DFT results

[r2SCAN meta-GGA] a-InGaZnO₄, In atom (bonded to 6 O; 2.93 Å from the defect) at interstitial H (charge +1; as a hydroxyl; nearest metals Ga at 2.3 Å, Zn at 2.6 Å, In at 2.8 Å, In at 2.9 Å and In at 3.0 Å) (remark: not checked against measurements; a learned potential made the glass; includes a lasting rearrangement of the glass; without the cell's charged background, about 0.2 eV higher per unit of positive charge; with the core hole its sign may differ): In 1s XPS binding energy shift (initial-state approximation) referenced to the mean of all In sites in the defect-free film = -0.08 eV, initial-state In 1s core-level binding energy shift relative to the same atom in the defect-free structure = -0.04 eV
[r2SCAN meta-GGA] a-In-Ga-O (cation ratio In:Ga = 3:1), In atom (bonded to 6 O; 3.88 Å from the defect) at an O vacancy (charge 0; the missing O was bonded to 2 In and 1 Ga; nearest metals Ga at 1.6 Å, In at 2.0 Å, In at 2.2 Å, Ga at 3.0 Å and In at 3.5 Å) (remark: not checked against measurements; a learned potential made the glass; with the core hole its sign may differ): In 1s XPS binding energy shift (initial-state approximation) referenced to the mean of all In sites in the defect-free film = -0.33 eV, initial-state In 1s core-level binding energy shift relative to the same atom in the defect-free structure = 0.01 eV